First-principles data

Task: estimate the r2SCAN with HSE06 band edges result for phosphorus substituting for nitrogen in c-BN (with the pure elements as reservoirs) (remark: not converged with the cell's size; not checked against measurements).
Answer: formation energy with Fermi level in mid gap 7.14 eV and most stable charge with Fermi level in mid gap 0.00 e

Q: What does r2SCAN with HSE06 band edges give for yttrium substituting for tin in rutile SnO$_{2}$ (with the pure elements as reservoirs) (remark: not checked against measurements)?
A: The formation energy with Fermi level in mid gap is -2.71 eV and the most stable charge with Fermi level in mid gap is -1 e.

Task: estimate the r2SCAN with HSE06 band edges result for oxygen in an interstitial position in cubic CdS in F$\bar{4}$3m, no. 216 (with the pure elements as reservoirs) (remark: a lower state may be missing; not checked against measurements).
Answer: formation energy with Fermi level in mid gap 0.21 eV and most stable charge with Fermi level in mid gap 0.00 e

Task: estimate the HSE06 result for F on Se's site in zinc-blende ZnSe in F-43m (with the pure elements as reservoirs) (remark: not checked against measurements).
Answer: formation energy with Fermi level in mid gap -1.15 eV, most stable charge with Fermi level in mid gap 1 e, formation energy with Fermi level at valence band top (charge +1) -2.36 eV and formation energy with Fermi level at valence band top (charge -1) 1.81 eV

Q: What does r2SCAN+rVV10 with HSE06 band edges give for a substitutional iodine impurity in trigonal Te (with the pure elements as reservoirs) (remark: an unsure finite-size correction; not checked against measurements)?
A: The formation energy with Fermi level in mid gap is 0.34 eV and the most stable charge with Fermi level in mid gap is 1 e.

Q: What does rev-vdW-DF2 with HSE06 band edges give for phosphorus substituting for zirconium in hafnium zirconium oxide HfZrO$_{4}$ in P2$_{1}$, no. 4 (an ordered alloy, with the pure elements as reservoirs) (remark: not checked against measurements)?
A: The formation energy with Fermi level in mid gap is 6.98 eV and the most stable charge with Fermi level in mid gap is 1 e.

Task: estimate the HSE06 result for P on Al's site in GaAl7N8 in Cm (an ordered alloy, on the 4b site with 4 N neighbours at a mean 1.89 Å, with the pure elements as reservoirs) (remark: not checked against measurements).
Answer: formation energy with Fermi level in mid gap 3.14 eV, most stable charge with Fermi level in mid gap 2 e, formation energy with Fermi level at valence band top (charge +2) -2.09 eV, formation energy with Fermi level at valence band top (charge 0) 5.79 eV and formation energy with Fermi level at valence band top (charge -2) 15.18 eV

Q: What does HSE06 give for barium substituting for scandium in scandium aluminum nitride ScAl$_{7}$N$_{8}$ in Cm, no. 8 (an ordered alloy, with the pure elements as reservoirs) (remark: a hybrid suits this metal reservoir poorly; not checked against measurements)?
A: The formation energy with Fermi level in mid gap is 7.23 eV, the most stable charge with Fermi level in mid gap is -1 e, the formation energy with Fermi level at valence band top (charge +2) is 6.11 eV, the formation energy with Fermi level at valence band top (charge +1) is 6.78 eV, the formation energy with Fermi level at valence band top (charge 0) is 8.04 eV and the formation energy with Fermi level at valence band top (charge -1) is 9.92 eV.

Task: estimate the r2SCAN with HSE06 band edges result for niobium substituting for silicon in α-Si$_{3}$N$_{4}$ (on the 6c site with 4 N neighbours at a mean 1.74 Å, with the pure elements as reservoirs) (remark: not checked against measurements).
Answer: formation energy with Fermi level in mid gap 2.74 eV and most stable charge with Fermi level in mid gap 1 e

Q: What does HSE06 give for lithium in an interstitial position in cubic diamond (C) (with the pure elements as reservoirs) (remark: a lower state may be missing; not checked against measurements)?
A: The formation energy with Fermi level in mid gap is 6.53 eV, the most stable charge with Fermi level in mid gap is 1 e, the formation energy with Fermi level at valence band top (charge +1) is 3.88 eV and the formation energy with Fermi level at valence band top (charge 0) is 8.62 eV.

Task: estimate the r2SCAN with HSE06 band edges result for ruthenium in an interstitial position in Si$_{2}$ON$_{2}$ in Cmc2$_{1}$, no. 36 (with the pure elements as reservoirs) (remark: a lower state may be missing; not checked against measurements).
Answer: formation energy with Fermi level in mid gap 5.42 eV and most stable charge with Fermi level in mid gap 1 e

Q: What does r2SCAN+rVV10 with HSE06 band edges give for antimony substituting for selenium in cristobalite-like GeSe$_{2}$ in I$\bar{4}$2d, no. 122 (with the pure elements as reservoirs) (remark: not checked against measurements)?
A: The formation energy with Fermi level in mid gap is 1.35 eV and the most stable charge with Fermi level in mid gap is 0.00 e.

Q: What does r2SCAN+rVV10 with HSE06 band edges give for sulfur substituting for antimony in aluminum antimonide AlSb in F$\bar{4}$3m, no. 216 (with the pure elements as reservoirs) (remark: not checked against measurements)?
A: The formation energy with Fermi level in mid gap is -0.42 eV and the most stable charge with Fermi level in mid gap is 1 e.

Q: What does r2SCAN with HSE06 band edges give for Ge on Al's site in MgAl2O4 spinel in Fd-3m (with the pure elements as reservoirs) (remark: not checked against measurements)?
A: The formation energy with Fermi level in mid gap is 4.28 eV and the most stable charge with Fermi level in mid gap is 1 e.

Q: What does r2SCAN+rVV10 with HSE06 band edges give for Si on Te's site in rhombohedral Sb2Te3 in R-3m (on the 3a site with 6 Sb neighbours at a mean 3.17 Å, with the pure elements as reservoirs) (remark: an unsure finite-size correction; not checked against measurements)?
A: The formation energy with Fermi level in mid gap is 1.32 eV and the most stable charge with Fermi level in mid gap is -2 e.

Task: estimate the HSE06 result for silver substituting for titanium in rutile (TiO$_{2}$) (with the pure elements as reservoirs) (remark: a hybrid suits this metal reservoir poorly; not checked against measurements).
Answer: formation energy with Fermi level in mid gap 10.82 eV, most stable charge with Fermi level in mid gap -2 e, formation energy with Fermi level at valence band top (charge +1) 11.55 eV, formation energy with Fermi level at valence band top (charge 0) 12.19 eV, formation energy with Fermi level at valence band top (charge -1) 13.01 eV and formation energy with Fermi level at valence band top (charge -2) 14.23 eV

Task: estimate the HSE06 result for chromium in an interstitial position in zinc-blende GeSi in F$\bar{4}$3m, no. 216 (with the pure elements as reservoirs) (remark: a lower state may be missing; a hybrid suits this metal reservoir poorly; not checked against measurements).
Answer: formation energy with Fermi level in mid gap 1.70 eV, most stable charge with Fermi level in mid gap 1 e, formation energy with Fermi level at valence band top (charge +1) 1.16 eV and formation energy with Fermi level at valence band top (charge 0) 2.22 eV

Task: estimate the rev-vdW-DF2 with HSE06 band edges result for nickel in an interstitial position in hexagonal MoSi$_{2}$ (with the pure elements as reservoirs) (remark: an unsure finite-size correction; a lower state may be missing; not checked against measurements).
Answer: formation energy with Fermi level in mid gap 2.08 eV and most stable charge with Fermi level in mid gap 0.00 e

Q: What does rev-vdW-DF2 with HSE06 band edges give for aluminum substituting for boron in zinc-blende BAs (with the pure elements as reservoirs) (remark: not checked against measurements)?
A: The formation energy with Fermi level in mid gap is 1.16 eV and the most stable charge with Fermi level in mid gap is 0.00 e.

Q: What does HSE06 give for lithium substituting for aluminum in CuAu-I GaAlAs$_{2}$ (an ordered alloy, with the pure elements as reservoirs) (remark: not checked against measurements)?
A: The formation energy with Fermi level in mid gap is 1.32 eV, the most stable charge with Fermi level in mid gap is -2 e, the formation energy with Fermi level at valence band top (charge 0) is 2.52 eV, the formation energy with Fermi level at valence band top (charge -1) is 2.67 eV and the formation energy with Fermi level at valence band top (charge -2) is 3.17 eV.

Q: What does rev-vdW-DF2 with HSE06 band edges give for molybdenum in an interstitial position in In$_{4}$AsP$_{3}$ in P$\bar{4}$3m, no. 215 (an ordered alloy, with the pure elements as reservoirs) (remark: a lower state may be missing; not checked against measurements)?
A: The formation energy with Fermi level in mid gap is 3.67 eV and the most stable charge with Fermi level in mid gap is 2 e.

Q: What does r2SCAN+rVV10 with HSE06 band edges give for zinc substituting for gallium in zinc-blende GaSb in F$\bar{4}$3m, no. 216 (with the pure elements as reservoirs) (remark: an unsure finite-size correction; not checked against measurements)?
A: The formation energy with Fermi level in mid gap is 0.17 eV and the most stable charge with Fermi level in mid gap is -1 e.

Task: estimate the r2SCAN with HSE06 band edges result for interstitial As in 3C-SiC in F-43m (with the pure elements as reservoirs) (remark: a lower state may be missing; the guest may have taken a host atom's site; not checked against measurements).
Answer: formation energy with Fermi level in mid gap 8.52 eV and most stable charge with Fermi level in mid gap 2 e

Task: estimate the r2SCAN with HSE06 band edges result for indium substituting for tantalum in ferroelectric LiTaO$_{3}$ in R3c, no. 161 (with the pure elements as reservoirs) (remark: not checked against measurements).
Answer: formation energy with Fermi level in mid gap 6.44 eV and most stable charge with Fermi level in mid gap -2 e

Task: estimate the rev-vdW-DF2 with HSE06 band edges result for magnesium in an interstitial position in indium aluminum nitride InAl$_{7}$N$_{8}$ in Cm, no. 8 (an ordered alloy, with the pure elements as reservoirs) (remark: a lower state may be missing; not checked against measurements).
Answer: formation energy with Fermi level in mid gap 2.75 eV and most stable charge with Fermi level in mid gap 2 e

Q: What does HSE06 give for fluorine in an interstitial position in alpha-GeTe (with the pure elements as reservoirs) (remark: a lower state may be missing; not checked against measurements)?
A: The formation energy with Fermi level in mid gap is -1.87 eV, the most stable charge with Fermi level in mid gap is -1 e, the formation energy with Fermi level at valence band top (charge +1) is -1.62 eV and the formation energy with Fermi level at valence band top (charge -1) is -1.51 eV.

Task: estimate the rev-vdW-DF2 with HSE06 band edges result for boron substituting for oxygen in C-type Sc$_{2}$O$_{3}$ (with the pure elements as reservoirs) (remark: not checked against measurements).
Answer: formation energy with Fermi level in mid gap 6.17 eV and most stable charge with Fermi level in mid gap 3 e

Q: What does rev-vdW-DF2 with HSE06 band edges give for argon in an interstitial position in diamond-cubic Ge in Fd$\bar{3}$m, no. 227 (with the pure elements as reservoirs) (remark: an unsure finite-size correction; a lower state may be missing; not checked against measurements)?
A: The formation energy with Fermi level in mid gap is 4.72 eV and the most stable charge with Fermi level in mid gap is 0.00 e.

Q: What does HSE06 give for nitrogen in an interstitial position in indium aluminum arsenide In$_{3}$AlAs$_{4}$ in P$\bar{4}$3m, no. 215 (an ordered alloy, with the pure elements as reservoirs) (remark: a lower state may be missing; not checked against measurements)?
A: The formation energy with Fermi level in mid gap is 2.66 eV, the most stable charge with Fermi level in mid gap is 0.00 e, the formation energy with Fermi level at valence band top (charge +1) is 2.36 eV, the formation energy with Fermi level at valence band top (charge 0) is 2.66 eV and the formation energy with Fermi level at valence band top (charge -1) is 3.66 eV.

Q: What does r2SCAN with HSE06 band edges give for lithium substituting for beryllium in α-BeO (with the pure elements as reservoirs) (remark: not checked against measurements)?
A: The formation energy with Fermi level in mid gap is 1.16 eV and the most stable charge with Fermi level in mid gap is -1 e.

Q: What does rev-vdW-DF2 with HSE06 band edges give for chromium in an interstitial position in macedonite (PbTiO$_{3}$) (with the pure elements as reservoirs) (remark: a lower state may be missing; not checked against measurements)?
A: The formation energy with Fermi level in mid gap is 0.39 eV and the most stable charge with Fermi level in mid gap is 2 e.

Task: estimate the r2SCAN with HSE06 band edges result for interstitial Ar in β-Ga2O3 in C2/m (with the pure elements as reservoirs) (remark: a lower state may be missing; not checked against measurements).
Answer: formation energy with Fermi level in mid gap 6.66 eV and most stable charge with Fermi level in mid gap 0.00 e